DFT results

| Crystal | Case | Functional | Remark | Molecular desorption activation energy from the local Arrhenius slope at 250 °C [eV] | log10 of the molecular desorption rate constant in s⁻¹ at 150 °C | log10 of the molecular desorption rate constant in s⁻¹ at 250 °C | log10 of the molecular desorption rate constant in s⁻¹ at 350 °C | log10 of the molecular desorption rate constant in s⁻¹ at 450 °C |
|---|---|---|---|---|---|---|---|---|
| SiOCH model surface of methylated a-SiO2 (2.8 Si-CH3/nm², 1.4 OH/nm²) | MoF6 adsorbed, simulation cell cross-section 1.45 nm² | transition-state theory on HSE06-D3(BJ)//r2SCAN+rVV10 | not checked against measurements; one patch of a glass that a learned potential made; the slab may have a lower form | 0.45 | 10.1 | 11.2 | 11.9 | 12.3 |